Calculated properties

## C34H28N6O2 in P-1
r²SCAN+rVV10 results
electron effective mass for density of states calculations: 5.5 mₑ
electron effective density of states (Nc) at 300 K: 3.2e+20 cm⁻³
CB1–CB2 separation: 0.04 eV
effective mass of a hole (m*h): 4.0 mₑ
mdh*: 5.5 mₑ
effective density of states for holes at T = 300 K: 3.2e+20 cm⁻³

## InMn2BiO6 in R3
r²SCAN+U results
electron effective mass for density of states calculations: 1.8 mₑ
electron effective density of states (Nc) at 300 K: 6e+19 cm⁻³
splitting between the lowest CB and the next like-spin CB: 1.04 eV
separation between the spin-up and spin-down conduction band minima: 1.33 eV
effective mass of a hole (m*h): 0.79 mₑ
mdh*: 1.8 mₑ

## Ba2InTiSe5 in Cmc21
r²SCAN+rVV10 results
electron effective mass for density of states calculations: 2.2 mₑ
electron effective density of states (Nc) at 300 K: 8.1e+19 cm⁻³
splitting between the lowest CB and the next like-spin CB: 0.07 eV
effective mass of a hole (m*h): 5.2 mₑ
mdh*: 10 mₑ
effective density of states for holes at T = 300 K: 8.1e+20 cm⁻³

## MnCd3Te4 in Pmm2
r²SCAN+rVV10 results
electron effective mass for density of states calculations: 0.18 mₑ
electron effective density of states (Nc) at 300 K: 1.8e+18 cm⁻³
splitting between the lowest CB and the next like-spin CB: 0.57 eV
effective mass of a hole (m*h): 0.84 mₑ
mdh*: 1.6 mₑ
effective density of states for holes at T = 300 K: 5e+19 cm⁻³

## FrBiC2O6 in C2/c
DFT (r2SCAN) results
electron effective mass for density of states calculations: 6.7 mₑ
electron effective density of states (Nc) at 300 K: 4.3e+20 cm⁻³
CB1–CB2 separation: 0.08 eV
effective mass of a hole (m*h): 11 mₑ
mdh*: 11 mₑ
effective density of states for holes at T = 300 K: 8.8e+20 cm⁻³

## HfY2Se5 in Pnma
DFT (r2SCAN) results
electron effective mass for density of states calculations: 0.75 mₑ
electron effective density of states (Nc) at 300 K: 1.6e+19 cm⁻³
CB1–CB2 separation: 0.26 eV
effective mass of a hole (m*h): 0.64 mₑ
mdh*: 0.63 mₑ
effective density of states for holes at T = 300 K: 1.3e+19 cm⁻³

## ScMgCuSe3 in Cmcm
DFT (r2SCAN) results
electron effective mass for density of states calculations: 1.3 mₑ
electron effective density of states (Nc) at 300 K: 3.8e+19 cm⁻³
CB1–CB2 separation: 0.00 eV
effective mass of a hole (m*h): 0.58 mₑ
mdh*: 0.98 mₑ
effective density of states for holes at T = 300 K: 2.4e+19 cm⁻³

## Y2TmK3S6 in C2/m
r²SCAN+rVV10 results
electron effective mass for density of states calculations: 1.4 mₑ
electron effective density of states (Nc) at 300 K: 4.2e+19 cm⁻³
CB1–CB2 separation: 0.47 eV
effective mass of a hole (m*h): 0.89 mₑ
mdh*: 1.7 mₑ
effective density of states for holes at T = 300 K: 5.5e+19 cm⁻³

## PaCa3Na2Te6 in C2/m
r²SCAN+rVV10 results
electron effective mass for density of states calculations: 6.9 mₑ
electron effective density of states (Nc) at 300 K: 4.5e+20 cm⁻³
splitting between the lowest CB and the next like-spin CB: 0.01 eV
mdh*: 20 mₑ
effective density of states for holes at T = 300 K: 2.2e+21 cm⁻³
energy separation to the next valence band of the same spin: 0.88 eV

## RbAgBeBr4 in P21/m
r²SCAN+rVV10 results
electron effective mass for density of states calculations: 0.37 mₑ
electron effective density of states (Nc) at 300 K: 5.7e+18 cm⁻³
CB1–CB2 separation: 0.51 eV
effective mass of a hole (m*h): 2.3 mₑ
mdh*: 6.0 mₑ
effective density of states for holes at T = 300 K: 3.7e+20 cm⁻³

## ZrK2Se2S in C2/c
r²SCAN+rVV10 results
electron effective mass for density of states calculations: 1.6 mₑ
electron effective density of states (Nc) at 300 K: 4.9e+19 cm⁻³
CB1–CB2 separation: 0.90 eV
effective mass of a hole (m*h): 1.0 mₑ
mdh*: 2.0 mₑ
effective density of states for holes at T = 300 K: 7.4e+19 cm⁻³

## SnGaBaH in P3m1
DFT (r2SCAN) results
electron effective mass for density of states calculations: 0.070 mₑ
electron effective density of states (Nc) at 300 K: 4.6e+17 cm⁻³
CB1–CB2 separation: 1.03 eV
effective mass of a hole (m*h): 0.19 mₑ
mdh*: 0.40 mₑ
effective density of states for holes at T = 300 K: 6.4e+18 cm⁻³

## SrZrB2O6 in R-3
DFT (r2SCAN) results
electron effective mass for density of states calculations: 4.7 mₑ
electron effective density of states (Nc) at 300 K: 2.6e+20 cm⁻³
CB1–CB2 separation: 0.20 eV
effective mass of a hole (m*h): 2.4 mₑ
mdh*: 5.1 mₑ
effective density of states for holes at T = 300 K: 2.9e+20 cm⁻³

## Mg2Cs3H7 in I4/mmm
DFT (r2SCAN) results
electron effective mass for density of states calculations: 1.3 mₑ
electron effective density of states (Nc) at 300 K: 3.7e+19 cm⁻³
CB1–CB2 separation: 0.96 eV
effective mass of a hole (m*h): 1.2 mₑ
mdh*: 3.6 mₑ
effective density of states for holes at T = 300 K: 1.7e+20 cm⁻³

## BaCu2As2O8 in P21/c
DFT (r2SCAN) results
electron effective mass for density of states calculations: 10 mₑ
electron effective density of states (Nc) at 300 K: 8.5e+20 cm⁻³
splitting between the lowest CB and the next like-spin CB: 0.00 eV
effective mass of a hole (m*h): 9.6 mₑ
mdh*: 11 mₑ
effective density of states for holes at T = 300 K: 8.9e+20 cm⁻³

## SnLa2CaO6 in R3
DFT (r2SCAN) results
electron effective mass for density of states calculations: 0.75 mₑ
electron effective density of states (Nc) at 300 K: 1.6e+19 cm⁻³
CB1–CB2 separation: 0.43 eV
effective mass of a hole (m*h): 1.8 mₑ
mdh*: 3.7 mₑ
effective density of states for holes at T = 300 K: 1.8e+20 cm⁻³

## BeZnI4 in I222
r²SCAN+rVV10 results
electron effective mass for density of states calculations: 0.71 mₑ
electron effective density of states (Nc) at 300 K: 1.5e+19 cm⁻³
CB1–CB2 separation: 1.16 eV
effective mass of a hole (m*h): 1.1 mₑ
mdh*: 3.7 mₑ
effective density of states for holes at T = 300 K: 1.8e+20 cm⁻³

## UCu2Rb2Se4 in C2/m
r²SCAN+rVV10 results
electron effective mass for density of states calculations: 6.4 mₑ
electron effective density of states (Nc) at 300 K: 4e+20 cm⁻³
splitting between the lowest CB and the next like-spin CB: 0.19 eV
effective mass of a hole (m*h): 1.7 mₑ
mdh*: 4.8 mₑ
effective density of states for holes at T = 300 K: 2.7e+20 cm⁻³

## ErGdCl6 in C2
r²SCAN+rVV10 results
electron effective mass for density of states calculations: 31 mₑ
electron effective density of states (Nc) at 300 K: 4.2e+21 cm⁻³
splitting between the lowest CB and the next like-spin CB: 0.04 eV
separation between the spin-up and spin-down conduction band minima: 0.78 eV
effective mass of a hole (m*h): 1.8 mₑ
intralayer hole effective mass: 4.1 mₑ

## Ga2BaB2O7 in Cmcm
DFT (r2SCAN) results
electron effective mass for density of states calculations: 0.44 mₑ
electron effective density of states (Nc) at 300 K: 7.4e+18 cm⁻³
CB1–CB2 separation: 1.96 eV
effective mass of a hole (m*h): 4.5 mₑ
mdh*: 9.6 mₑ
effective density of states for holes at T = 300 K: 7.5e+20 cm⁻³

## RuFeBa4O8 in Cmmm
r²SCAN+U results
electron effective mass for density of states calculations: 7.4 mₑ
electron effective density of states (Nc) at 300 K: 5e+20 cm⁻³
splitting between the lowest CB and the next like-spin CB: 0.18 eV
effective mass of a hole (m*h): 5.8 mₑ
mdh*: 6.5 mₑ
effective density of states for holes at T = 300 K: 4.2e+20 cm⁻³

## C2H14CuF8N2O4V2 in P-1
r²SCAN+U+rVV10 results
electron effective mass for density of states calculations: 9.8 mₑ
electron effective density of states (Nc) at 300 K: 7.7e+20 cm⁻³
splitting between the lowest CB and the next like-spin CB: 1.47 eV
separation between the spin-up and spin-down conduction band minima: 2.31 eV
effective mass of a hole (m*h): 14 mₑ
mdh*: 11 mₑ

## Mg3PN in Pnma
DFT (r2SCAN) results
electron effective mass for density of states calculations: 0.35 mₑ
electron effective density of states (Nc) at 300 K: 5.3e+18 cm⁻³
CB1–CB2 separation: 0.06 eV
effective mass of a hole (m*h): 0.62 mₑ
mdh*: 0.64 mₑ
effective density of states for holes at T = 300 K: 1.3e+19 cm⁻³

## Yb2O2(CN2) in P-3m1
DFT (r2SCAN) results
electron effective mass for density of states calculations: 15 mₑ
electron effective density of states (Nc) at 300 K: 1.5e+21 cm⁻³
splitting between the lowest CB and the next like-spin CB: 0.00 eV
separation between the spin-up and spin-down conduction band minima: 3.56 eV
effective mass of a hole (m*h): 2.7 mₑ
mdh*: 3.8 mₑ

## KPH4 in Cmcm
DFT (r2SCAN) results
electron effective mass for density of states calculations: 1.5 mₑ
electron effective density of states (Nc) at 300 K: 4.5e+19 cm⁻³
CB1–CB2 separation: 0.50 eV
effective mass of a hole (m*h): 0.98 mₑ
mdh*: 1.3 mₑ
effective density of states for holes at T = 300 K: 3.6e+19 cm⁻³

## PaS2O8Br in P-3m1
DFT (r2SCAN) results
electron effective mass for density of states calculations: 7.0 mₑ
electron effective density of states (Nc) at 300 K: 4.7e+20 cm⁻³
CB1–CB2 separation: 0.05 eV
effective mass of a hole (m*h): 10 mₑ
mdh*: 19 mₑ
effective density of states for holes at T = 300 K: 2e+21 cm⁻³

## C22H28CuN2O10 in P-1
r²SCAN+rVV10 results
electron effective mass for density of states calculations: 9.2 mₑ
electron effective density of states (Nc) at 300 K: 7e+20 cm⁻³
splitting between the lowest CB and the next like-spin CB: 0.61 eV
separation between the spin-up and spin-down conduction band minima: 0.63 eV
mdh*: 13 mₑ
effective density of states for holes at T = 300 K: 1.1e+21 cm⁻³

## Li8NbO6 in P-1
DFT (r2SCAN) results
electron effective mass for density of states calculations: 7.4 mₑ
electron effective density of states (Nc) at 300 K: 5e+20 cm⁻³
splitting between the lowest CB and the next like-spin CB: 0.17 eV
effective mass of a hole (m*h): 16 mₑ
mdh*: 12 mₑ
effective density of states for holes at T = 300 K: 1e+21 cm⁻³

## FeMgBiO5 in P21/c
r²SCAN+U results
electron effective mass for density of states calculations: 0.55 mₑ
electron effective density of states (Nc) at 300 K: 1e+19 cm⁻³
splitting between the lowest CB and the next like-spin CB: 0.60 eV
effective mass of a hole (m*h): 8.9 mₑ
mdh*: 7.2 mₑ
effective density of states for holes at T = 300 K: 4.9e+20 cm⁻³

## TcK4O5 in I4
DFT (r2SCAN) results
electron effective mass for density of states calculations: 14 mₑ
electron effective density of states (Nc) at 300 K: 1.3e+21 cm⁻³
splitting between the lowest CB and the next like-spin CB: 0.00 eV
separation between the spin-up and spin-down conduction band minima: 0.32 eV
effective mass of a hole (m*h): 47 mₑ
mdh*: 12 mₑ

## CuKRb2O2 in Pnnm
DFT (r2SCAN) results
electron effective mass for density of states calculations: 0.76 mₑ
electron effective density of states (Nc) at 300 K: 1.6e+19 cm⁻³
CB1–CB2 separation: 0.56 eV
effective mass of a hole (m*h): 16 mₑ
mdh*: 21 mₑ
effective density of states for holes at T = 300 K: 2.3e+21 cm⁻³

## NaMg2In2Cl7 in C2/m
r²SCAN+rVV10 results
electron effective mass for density of states calculations: 1.8 mₑ
electron effective density of states (Nc) at 300 K: 6e+19 cm⁻³
CB1–CB2 separation: 0.05 eV
effective mass of a hole (m*h): 1.6 mₑ
mdh*: 3.5 mₑ
effective density of states for holes at T = 300 K: 1.7e+20 cm⁻³